Simulation summary

crystal	case	theory	remark	Gibbs free energy change from the separated reactants to the product complex at 25 °C [kJ/mol]
aqueous cleavage of the Si-Si bond of Si(SiH3)(NH2)(OH)-SiH3 (a cluster model of silicon with nitrogen) by OH⁻	3 additional explicit water molecules, 1 M etchant, associative mechanism	r2SCAN-D4/SMD//B3LYP-D4	this method missed its lab check	-108.2
reaction of HF with SiH(GeH3)F–GeH3 (model compound for SiGe) that cleaves the Si–Ge linkage in aqueous solution	3 additional explicit water molecules, 1 M etchant, associative mechanism	r2SCAN-D4/SMD//B3LYP-D4	this method missed its lab check	-58.1
the aqueous cleavage of the Si-O bond of SiF3-OSi(OH)F2 (a cluster model of SiO2) by HF2⁻	3 further explicit waters, etchant at 1 mol/L, associative path	r2SCAN-D4/SMD//B3LYP-D4	this method missed its lab check	-68.0
cleavage of the SiHF-Si backbond by F⁻ in water on an edge of the H-capped Si10 cage model of Si(100)	3 additional explicit water molecules, 1 M etchant, associative mechanism	ωB97M-V/SMD//B3LYP-D4	this method missed its lab check	-83.3
water attack on the SiN_x model cluster SiF3-NHSiH3 in the aqueous phase with rupture of the Si–N bond	neat H₂O, associative path, 3 added explicit H₂O	ωB97M-V/SMD//B3LYP-D4	this method missed its lab check	-48.3
breaking of the Y-O bond by HF(aq) in yttrium silicate modeled as the cluster Y(OH)2(H2O)-OSi(OH)3	extra explicit waters: 3, etchant: 1 M, path: new group binds to the metal first	ωB97M-V/SMD//B3LYP-D4	this method missed its lab check; includes the metal's uptake of water; the metal may hold too few waters; forms with a further bridge, which can be much lower, were left out	-81.7
Ge-N bond-breaking reaction in wet etching of an oxidized germanium nitride surface (modeled as the cluster Ge(OH)3-NH2) by aqueous HF2⁻	3 additional explicit water molecules, 1 M etchant, associative mechanism	ωB97M-V/SMD//B3LYP-D4	this method missed its lab check	-19.2
HF-assisted hydrolysis of the Si–O bond in the SiO2 cluster model SiF3-OSi(OH)3 in aqueous solution	3 additional explicit water molecules, 1 M etchant, associative mechanism	LC-ωPBE-D3(BJ)/SMD//B3LYP-D4	this method missed its lab check	30.7
aqueous-phase rupture of the Ti–O linkage in Ti(OH)3-OTi(OH)3, a cluster mimicking TiO2, by HF2⁻ in the presence of NH4⁺	3 more waters included explicitly, 1 mol dm⁻³ etchant with its components already associated, metal first takes up the new ligand	r2SCAN-D4/SMD//B3LYP-D4	this method missed its lab check; includes the metal's uptake of water; the metal may hold too few waters; forms with a further bridge, which can be much lower, were left out	-26.6
breaking of the silicon–oxygen bond of SiF3–OB(OH)2, a molecular model of borosilicate glass, by solvent water	neat H₂O, associative path, 3 added explicit H₂O	ωB97M-V/SMD//B3LYP-D4	this method missed its lab check	-0.4
HF2⁻ attack on cluster-modeled low-k organosilicate (SiF3-CH3) in water with Si-C bond rupture	4 additional explicit water molecules, 1 M etchant, associative mechanism	ωB97M-V/SMD//B3LYP-D4	this method missed its lab check	-130.6
the aqueous cleavage of the Si-Ge bond of Si(OSiH3)3-GeH3 (a cluster model of SiGe under its native oxide) by HF2⁻	3 further explicit waters, etchant at 1 mol/L, associative path	PBE0-D3(BJ)/SMD//B3LYP-D4	this method missed its lab check	-67.1